Calculated properties

Compound, System, Theory, Remark, Result
melt-quenched amorphous InGaZnO4 (quench rate 270 K/ps), "O atom (bonded to 2 Ga and 1 Zn at 1.84 to 1.91 Å), defect-free, melt-quenched sample 3", r²SCAN with semicore states, such values missed their lab check; a learned potential made the glass, quadrupole coupling C_Q of ¹⁷O 4.64 MHz
In2O3 in the amorphous phase, "O atom (bonded to 4 In at 2.08 to 2.21 Å), defect-free, melt-quenched sample 3", LAK on r²SCAN geometries, such values missed their lab check; a learned potential made the glass, quadrupole coupling C_Q of ¹⁷O -1.53 MHz
amorphous In-Ga oxide (In:Ga = 3:1), "O atom (bonded to 4 In at 2.11 to 2.32 Å), defect-free, quenched sample 1", r²SCAN with semicore states, such values missed their lab check; a learned potential made the glass, quadrupole coupling C_Q of ¹⁷O -3.56 MHz
amorphous In-Ga-Zn oxide (In:Ga:Zn = 1:3:2), "O atom (bonded to 2 Ga and 1 Zn; 3.65 Å from the defect) at interstitial H (charge +1; as a hydroxyl; nearest metals Zn at 2.5 Å, In at 2.5 Å, Ga at 2.5 Å, Zn at 2.6 Å and In at 2.7 Å)", DFT-r2SCAN, such values missed their lab check; a learned potential made the glass, quadrupole coupling C_Q of ¹⁷O 5.43 MHz; field-gradient asymmetry η 0.08